{"formula": "orthorhombic Ti5Cr intermetallic", "sg": "Cmmm, orthorhombic", "xc": "DFT-r2SCAN", "remark": "without LO-TO splitting", "top zone-centre optical mode [cm-1]": 281}
{"formula": "NiPbF6", "sg": "R-3", "xc": "DFT-r2SCAN", "remark": "without LO-TO splitting", "top zone-centre optical mode [cm-1]": 493}
{"formula": "tetragonal Ga2SiS", "sg": "I-42d, tetragonal", "xc": "DFT-HSE06", "remark": "without LO-TO splitting", "top zone-centre optical mode [cm-1]": 414}
{"formula": "hexagonal barium platinum telluride BaPtTe", "sg": "P-6m2, hexagonal", "xc": "DFT (LDA)", "remark": "without LO-TO splitting", "top zone-centre optical mode [cm-1]": 162}
{"formula": "monoclinic bismuth sulfide Bi2S3", "sg": "P2_1/m, monoclinic", "xc": "PET-OMat-S (machine-learned potential)", "remark": "without LO-TO splitting", "top zone-centre optical mode [cm-1]": 254}
{"formula": "monoclinic Sn3GeSe4", "sg": "Pm, monoclinic", "xc": "r²SCAN+rVV10", "remark": "without LO-TO splitting", "top zone-centre optical mode [cm-1]": 211}
{"formula": "Bi3O4Br", "sg": "P4/mmm", "xc": "PBEsol+D3", "remark": "without LO-TO splitting", "top zone-centre optical mode [cm-1]": 493}
{"formula": "rhombohedral CaPd2Sn intermetallic", "sg": "R-3m, rhombohedral", "case": "+4.5% uniaxial strain along [1-100], other dimensions held", "xc": "DFT-HSE06", "remark": "without LO-TO splitting", "top zone-centre optical mode [cm-1]": 212}
{"formula": "rhombohedral AlB4P3As2", "sg": "R3m, rhombohedral", "xc": "DFT-r2SCAN", "remark": "without LO-TO splitting", "top zone-centre optical mode [cm-1]": 769}
{"formula": "tetragonal magnesium zinc selenide Mg4ZnSe5", "sg": "I4/m, tetragonal", "xc": "DFT-PBEsol", "remark": "without LO-TO splitting", "top zone-centre optical mode [cm-1]": 237}
{"formula": "AgGaCl3Br", "sg": "P1", "xc": "PET-OMAD-S (machine-learned potential)", "remark": "without LO-TO splitting", "top zone-centre optical mode [cm-1]": 351}
{"formula": "CsCl-type RuAl", "xc": "DFT-r2SCAN", "remark": "without LO-TO splitting", "top zone-centre optical mode [cm-1]": 325}
{"formula": "orthorhombic Ca2PdNiZn intermetallic", "sg": "Imm2, orthorhombic", "case": "at 20 GPa", "xc": "DFT-PBEsol", "remark": "without LO-TO splitting", "top zone-centre optical mode [cm-1]": 305}
{"formula": "trigonal copper hafnium arsenide Cu2HfAs2", "sg": "P-3m1, trigonal", "xc": "PET-OMat-S (machine-learned potential)", "remark": "without LO-TO splitting", "top zone-centre optical mode [cm-1]": 221}
{"formula": "Mg3ZnO4", "sg": "Pm-3m", "case": "at 15 GPa", "xc": "DFT-PBEsol", "remark": "without LO-TO splitting", "top zone-centre optical mode [cm-1]": 576}
{"formula": "Hf4TaW3Si4", "sg": "I-42m", "case": "-0.75% biaxial strain in the (001) plane", "xc": "DFT-PBEsol", "remark": "without LO-TO splitting", "top zone-centre optical mode [cm-1]": 379}